{"compound": "PdNiF6", "space_group": "R-3, no. 148", "system": "Cu_Ni, 1 of 4 replaced", "method": "DFT (LDA)", "computed max. energy gap near EF [eV]": 0.345, "computed electronic gap between occupied and empty levels [eV]": 0.000}
{"compound": "CrPd4Au4", "space_group": "I4/mmm, no. 139", "system": "neutral Cr_Pd, calculated in a cell of 27 atoms", "method": "DFT-PBEsol", "remark": "not the ground state", "density of electronic states g(E) within roughly 0.4 eV on either side of the Fermi level [states/eV per atom]": 0.802, "spin polarisation in the vicinity of the Fermi level [%]": 50.12, "total magnetic moment per cell [Bohr magnetons]": 14.32, "maximum local spin moment [Bohr magnetons]": 3.339}
{"compound": "WTe3", "space_group": "P21/m", "method": "rVV10", "cell volume per atom [Å³ per atom]": 27.0}
{"compound": "Fe2Te", "space_group": "P-3m1", "system": "sheet, 1 layer", "method": "rVV10", "E_vac − EF [eV]": 4.20}
{"compound": "Sr3MgP", "space_group": "Pm-3m, no. 221", "system": "As_P, 1 of 8 replaced", "method": "DFT-PBEsol", "density of electronic states g(E) within roughly 0.4 eV on either side of the Fermi level [states/eV per atom]": 0.907}
{"compound": "(110)-oriented Nb4Mo surface", "space_group": "I4/m, no. 87", "system": "5.1 Å thick film", "method": "DFT (LDA)", "density of electronic states g(E) within roughly 0.2 eV on either side of the Fermi level [states/eV per atom]": 1.287}
{"compound": "(100)-oriented Sr2ZnWO6 surface", "space_group": "I4/m, no. 87", "system": "8.3 Å thick film", "method": "HSE12s", "CBM depth below vacuum [eV]": 2.66}
{"compound": "(001)-oriented Pt2Pd4In surface", "space_group": "C2/m, no. 12", "system": "12.5 Å thick film", "method": "WC", "density of electronic states g(E) within roughly 0.2 eV on either side of the Fermi level [states/eV per atom]": 0.983}
{"compound": "C15 TiCr2", "method": "r2SCAN+rVV10", "density of electronic states g(E) within roughly 0.4 eV on either side of the Fermi level [states/eV per atom]": 0.604}
{"compound": "Sr2Ag3AlSn4", "space_group": "P-4m2, no. 115", "system": "neutral Vac_Sn (site 3 of 3), calculated in a cell of 30 atoms", "method": "DFT-PBEsol", "density of electronic states g(E) within roughly 0.4 eV on either side of the Fermi level [states/eV per atom]": 0.294}
{"compound": "La4RhGa3", "space_group": "Pmm2, no. 25", "system": "neutral Vac_La (next to 5 Ga and 2 Rh), calculated in a cell of 32 atoms", "method": "DFT (r2SCAN)", "mean outward NN displacement Δr around the defect [angstrom]": 0.045, "maximum host-atom displacement [angstrom]": 0.234}
{"compound": "TaSiGe2", "space_group": "P-4m2, no. 115", "method": "DFT-PBEsol", "remark": "doubtful: the cell and its end members may not have kept one structure", "ΔE_mix vs. F-43m SiGe and F-43m TaGe [meV per atom]": 150.8}
{"compound": "LiAgBi2ZrO4Se2", "space_group": "I-4m2, no. 119", "method": "DFT-PBEsol", "ΔE_mix vs. I4/mmm Li2Bi2ZrO4Se2 and I4/mmm Ag2Bi2ZrO4Se2 [meV per atom]": -1.890}
{"compound": "Ti2IrCo2PtAl2", "space_group": "P-4m2, no. 115", "system": "neutral Ti_Al, calculated in a cell of 32 atoms", "method": "DFT-PBEsol", "mean outward NN displacement Δr around the defect [angstrom]": -0.023, "maximum host-atom displacement [angstrom]": 0.043}
{"compound": "Si6GeSn5", "space_group": "Cm, no. 8", "method": "DFT (LDA)", "density of electronic states g(E) within roughly 0.4 eV on either side of the Fermi level [states/eV per atom]": 0.121}
{"compound": "BaHf4S8", "space_group": "R-3m, no. 166", "system": "Cl_S (site 2 of 2), 1 of 16 replaced", "method": "hybrid DFT (HSE06)", "remark": "doubtful: it includes the strain energy of another functional's geometry", "ΔE_sub [eV]": 0.73}
{"compound": "RuSe2", "space_group": "C2/m", "system": "sheet, 1 layer", "method": "HSE06+D3(BJ)", "remark": "doubtful: this k-mesh is coarse for a metal", "CBM depth below vacuum [eV]": 4.33}
{"compound": "MoMn2B4", "space_group": "Immm, no. 71", "system": "neutral B_Mn, pure-element reservoirs, 35-atom supercell", "method": "BEEF-vdW", "remark": "doubtful: it includes the strain energy of another functional's geometry", "energy of formation [eV]": 3.17}
{"compound": "Sc3GeN", "space_group": "P4/mbm, no. 127", "method": "PET-MAD-S 1.6 (machine-learned potential)", "formation enthalpy [eV/atom]": -1.33}
{"compound": "(100)-oriented Cu8Ge surface", "space_group": "I4/mmm, no. 139", "system": "7.6 Å thick film", "method": "DFT (LDA)", "remark": "doubtful: it includes the strain energy of another functional's geometry", "surface energy γ [J m⁻²]": 1.80}
{"compound": "(10-10)-oriented Sc3IrO surface", "space_group": "R-3c, no. 167", "system": "3.5 Å thick film", "method": "DFT (r2SCAN)", "mean NN distance [angstrom]": 2.159, "slab thickness between the outermost nuclei [angstrom]": 2.305, "shortest interatomic contact [angstrom]": 2.046}
{"compound": "Ba2ZnBi2", "space_group": "Cmc21", "system": "Se substituting for Bi (8-fold site), 1 in 12", "method": "PET-MAD-S 1.6 (machine-learned potential)", "ΔE_sub [eV]": -2.08}
{"compound": "Ti4CuSi4", "space_group": "C2/m, no. 12", "system": "neutral Ti_i, pure-element reservoirs, 27-atom supercell", "method": "hybrid DFT (HSE06)", "remark": "doubtful: it includes the strain energy of another functional's geometry", "energy of formation [eV]": 3.02}
{"compound": "Ni8Al", "space_group": "I4/mmm, no. 139", "method": "hybrid DFT (HSE06)", "remark": "doubtful: it includes the strain energy of another functional's geometry", "formation enthalpy [eV/atom]": -0.21}
{"compound": "V3Te2", "space_group": "I4/mmm, no. 139", "system": "2D sheet, 3-layer-thick film", "method": "MS-PBEl", "E_vac − EF [eV]": 3.88}
{"compound": "BaTiS4", "space_group": "C2/c, no. 15", "method": "hybrid DFT (HSE06)", "computed energy gap [eV]": 2.31}
{"compound": "GeTe", "space_group": "P4/m", "system": "(001) surface, 9.9 Å film", "method": "AM05", "CBM depth below vacuum [eV]": 4.04, "experiment": "GeTe (R3m): electron affinity 4.2 eV (2e+20 carriers per cm³, from Al-Al2O3-GeTe junction, tunnelling)"}
{"compound": "(110)-oriented InAlS2 surface", "space_group": "C2/m, no. 12", "system": "10.1 Å thick film", "method": "DFT-PBEsol", "CBM depth below vacuum [eV]": 4.37}
{"compound": "La6CuSe5", "space_group": "C2/m, no. 12", "system": "neutral Vac_Se (site 3 of 3), calculated in a cell of 36 atoms", "method": "DFT (r2SCAN)", "density of electronic states g(E) within roughly 0.4 eV on either side of the Fermi level [states/eV per atom]": 0.686}
{"compound": "Hf2Ni", "space_group": "I4/mcm", "system": "(100) surface, 9.5 Å film", "method": "DFT-PBEsol", "density of electronic states g(E) within roughly 0.2 eV on either side of the Fermi level [states/eV per atom]": 1.385}
{"compound": "Ti2AgAu3", "space_group": "Imma", "method": "AM05", "remark": "doubtful: it includes the strain energy of another functional's geometry", "ΔE_mix vs. P4/nmm TiAg2 and P4/nmm TiAu2 [meV per atom]": -52.48}
{"compound": "(100)-oriented FeRh2Co surface", "space_group": "I-4m2, no. 119", "system": "3.6 Å thick film", "method": "DFT-PBEsol", "mean NN distance [angstrom]": 2.448, "slab thickness between the outermost nuclei [angstrom]": 2.039, "shortest interatomic contact [angstrom]": 2.428}